[DFT (r2SCAN)] cubic AlCuPtNb (F-43m, no. 216): mass density = 10.47 g/cc, mean nearest-neighbour (NN) spacing = 2.692 Å, length of lattice vector a = 6.216 Å, average nearest-neighbor distance at the 8-coordinate Nb site = 2.692 Å
[DFT (r2SCAN)] triclinic MgLiSc4 (P-1, no. 2): mass density = 2.499 g/cc, length of lattice vector a = 6.204 Å, b lattice parameter = 6.206 Å, c-axis lattice parameter = 8.219 Å
[r²SCAN+D3(BJ)] orthorhombic GaAlTe3 (Cmc21, no. 36): mass density = 5.443 g/cc, mean nearest-neighbour (NN) spacing = 2.631 Å, length of lattice vector a = 4.106 Å, b lattice parameter = 21.20 Å, c-axis lattice parameter = 6.722 Å, average nearest-neighbor distance at the 6-coordinate Al site = 2.818 Å
[DFT (r2SCAN)] tetragonal Al5Pd (I4/mcm, no. 140): mass density = 3.974 g/cc, mean nearest-neighbour (NN) spacing = 2.601 Å, length of lattice vector a = 6.359 Å, c-axis lattice parameter = 9.975 Å, average nearest-neighbor distance at the 10-coordinate Pd site = 2.622 Å
[DFT (r2SCAN)] double perovskite strontium aluminum niobate, +1% equibiaxial strain in (001): mass density = 5.427 g/cc, mean nearest-neighbour (NN) spacing = 2.092 Å, shortest bond length from O to its first coordination sphere = 1.892 Å, longest O bond length in the first coordination shell = 1.996 Å, lattice strain perpendicular to the (001) planes = -0.705 %
[DFT (r2SCAN)] trigonal RhRbTe2 (P-3m1, no. 164): mass density = 6.200 g/cc, mean nearest-neighbour (NN) spacing = 2.939 Å, length of lattice vector a = 4.118 Å, c-axis lattice parameter = 8.090 Å, average nearest-neighbor distance at the 14-coordinate Rb site = 3.902 Å
[r²SCAN+rVV10] rhombohedral Pb3Sb2S4Te2 (R-3m, no. 166): mass density = 6.751 g/cc, mean nearest-neighbour (NN) spacing = 2.954 Å, length of lattice vector a = 4.180 Å, c-axis lattice parameter = 60.88 Å, average nearest-neighbor distance at the 6-coordinate Pb site = 2.963 Å
[DFT (PBEsol)] tetragonal ZnMgGeSe4 (I-4, no. 82): mass density = 4.666 g/cc, mean nearest-neighbour (NN) spacing = 2.423 Å, length of lattice vector a = 5.618 Å, c-axis lattice parameter = 10.79 Å, avg. distance from Se to its 3 NNs = 2.477 Å
[DFT (PBEsol)] orthorhombic SnAl3Ba2 (Pmm2, no. 25): mass density = 4.253 g/cc, mean nearest-neighbour (NN) spacing = 2.955 Å, length of lattice vector a = 4.592 Å, b lattice parameter = 5.074 Å, c-axis lattice parameter = 7.948 Å, average nearest-neighbor distance at the 3-coordinate Al site = 2.632 Å
[DFT (r2SCAN)] orthorhombic iron(III) niobate (FeNbO4) (Cmmm, no. 65) (remark: not the ground state): mass density = 5.295 g/cc, mean nearest-neighbour (NN) spacing = 1.984 Å, length of lattice vector a = 6.534 Å, b lattice parameter = 6.693 Å, c-axis lattice parameter = 3.051 Å, average nearest-neighbor distance at the 6-coordinate Fe site = 2.021 Å
[DFT (r2SCAN)] tetragonal BiZn2Ba2SbF2 (P4mm, no. 99): mass density = 6.519 g/cc, mean nearest-neighbour (NN) spacing = 2.716 Å, length of lattice vector a = 4.494 Å, c-axis lattice parameter = 9.764 Å, average nearest-neighbor distance at the 4-coordinate Bi site = 2.814 Å
[r²SCAN+D3(BJ)] WReS4 (P-6m2): mass density = 7.686 g/cc, mean nearest-neighbour (NN) spacing = 2.395 Å, length of lattice vector a = 3.196 Å, c-axis lattice parameter = 12.17 Å, average nearest-neighbor distance at the 6-coordinate Re site = 2.378 Å